Calculated properties

[transition-state theory on rev-vdW-DF2//r2SCAN+rVV10] m-HfO₂(1̄11) with surface hydroxyls present as bridging OH (2.3 nm⁻²) and terminal OH (2.3 nm⁻²), reaction Ru(dmbd)(CO)3 → Ru(dmbd)(CO)2* + CO (Ru(dmbd)(CO)3 = tricarbonyl(2,3-dimethylbutadiene)ruthenium), 1.31 nm² cell, gas at 10 Pa (remark: this method missed its lab check on sticking probabilities; with estimated vibrations): Arrhenius activation energy of the reaction from the adsorbed state (250 °C) = 1.50 eV, log10 of the rate constant of the reaction from the adsorbed state in s⁻¹ (250 °C) = -0.8, log10 of the reverse rate constant in s⁻¹ (250 °C) = 5.0, log10 of the reaction probability per collision (250 °C) = -13.0